At the r2SCAN+rVV10 level, a C atom (in C4H9S; bonded to 2 H and 2 C; one of 2 alike) of reacted BuSH (split into C4H9S (on W) and H (on W)) on clean W(110) surface (at a coverage of 0.88/nm²) (remark: other products may be lower) shows a distance from C to its nearest bonded H neighbour of 1.10 Å, a d_max(C–H) of 1.11 Å, a r(C-C) of 1.52 Å and a vertical distance above the highest heavy atom of the adsorbate-free surface of 3.6 Å.
According to r2SCAN+rVV10, a C atom (in C5H13O2Si; bonded to 3 H and O; one of 2 alike) of the adsorbed product of the step Si-H* + Si(nPr)(OMe)3 → Si-Si(nPr)(OMe)2* + MeOH on Si(100)-(2×1) with two H atoms per dimer, one at each end (at a coverage of 0.85/nm²) (remark: the product may have lower forms) has a distance from C to its nearest bonded H neighbour of 1.09 Å, a d_max(C–H) of 1.10 Å, a bond distance R(C–O) of 1.42 Å and a vertical distance above the highest heavy atom of the adsorbate-free surface of 2.2 Å.
At the r2SCAN+rVV10 level, a C atom (in CH3; bonded to 3 H, and to 3 Mo of the surface) of the adsorbed product of the step GaMe3 → GaMe2* + Me* on clean Mo(110) surface (at a coverage of 0.89/nm²) (remark: the product may have lower forms) shows a distance from C to its nearest bonded H neighbour of 1.11 Å, a d_max(C–H) of 1.12 Å, a min. C-Mo bond length (to surface) of 2.31 Å, a maximum C–Mo bond distance to the substrate of 2.42 Å and a vertical distance above the highest heavy atom of the adsorbate-free surface of 1.8 Å.
According to r2SCAN+rVV10, a C atom (bonded to 3 H and O) of intact adsorbed SiMe3(OMe) on 0.25 ML O(fcc)/Ir(111)-(2×2) (at a coverage of 0.98/nm²) (remark: a bond of the surface opens) has a distance from C to its nearest bonded H neighbour of 1.09 Å, a d_max(C–H) of 1.10 Å, a bond distance R(C–O) of 1.43 Å and a vertical distance above the highest heavy atom of the adsorbate-free surface of 1.7 Å.